| crystal | symmetry | case | measured | method | remark | result |
|---|---|---|---|---|---|---|
| rhombohedral Al5P3N2 | R3m, rhombohedral | - | - | PET-MAD-S 1.6 (machine-learned potential) | - | ΔE_f -0.74 eV per atom |
| Cu3Au-type PtNi3 | - | under 4 GPa pressure | - | PET-OMat-S (machine-learned potential) | - | lowest zone-center optical phonon frequency (negative if imaginary) 156.3 1/cm |
| TiSi | Cmmm | at 2.5 GPa | - | DFT-PBE | - | volume per atom 14.4 A^3/atom |
| monoclinic GeSi2N4 | P21/m, monoclinic | (001) in-plane biaxial strain of -1.6% | - | DFT-PBE | - | computed minimum direct band gap 3.691 eV |
| monoclinic HfPtTe4 | P2/m, monoclinic | under 1 GPa pressure | - | rVV10 | - | volume per atom 29.1 A^3/atom |
| O1-NiO2 | - | (0001) in-plane biaxial strain of +0.75% | - | PET-OMAD-S+D3(BJ) (machine-learned potential) | - | volume per atom 9.6 A^3/atom |
| trigonal Co2Pd | P-3m1, trigonal | - | - | DFT-PBE | - | magnetization M 1.24 μB per atom |
| cubic VN | - | - | VN (B1, Fm-3m): bulk modulus = 268 GPa (film on MgO substrate, may not reflect bulk value) | DFT-PBE | - | compression modulus 314 GPa |
| HfGeO4 | Cmmm | on the lattice of TiGeO4 | - | SevenNet-0 (machine-learned potential) | - | lowest zone-center optical phonon frequency (negative if imaginary) -33.32 1/cm |
| tetragonal PbTiO2Se | P4/mmm, tetragonal | - | - | DFT-PBE | without LO-TO splitting | top zone-centre optical mode 356 1/cm |
| thiospinel CuCr2S4 | - | under 1.5 GPa pressure | CuCr2S4 (spinel, Fd-3m) at ambient pressure: saturation moment per atom = 0.654 μB (4 K) | DFT (LDA) | - | magnetization M 0.71 μB per atom |
| orthorhombic ordered Sn0.5Ge0.5OS | Cmmm, orthorhombic | under 16 GPa pressure | - | DFT-PBE | - | unit-cell edge length a 6.353 Å; cell parameter along the b axis 7.987 Å; c 3.344 Å; density 5.626 g/cc; average nearest-neighbor distance 2.066 Å; smallest first-neighbour distance of germanium 1.919 Å |
| PbGe7 | Pmm2 | - | - | DFT-r2SCAN | - | maximum first-shell bond length around germanium 2.690 Å |
| In3GaTe4 | P3m1 | -1% biaxial strain in the (0001) plane | - | TASK | doubtful | average electron effective mass 0.16 mₑ |
| spinel LiTi2O4 | - | (001) in-plane biaxial strain of +4.5% | - | GFN1-xTB (tight binding) | - | electronic DOS in a window of about ±0.4 eV centered on the Fermi energy 0.524 states/eV per atom; elastic strain energy 12.52 meV atom⁻¹; mean in-plane normal stress in the tension-positive convention 4.671 GPa |
| rock-salt CaO | Fm-3m, cubic | (001) in-plane biaxial strain of +1% | - | rigid-ion Morse (force field) | - | elastic strain energy 2.415 meV atom⁻¹; mean in-plane normal stress in the tension-positive convention 2.759 GPa |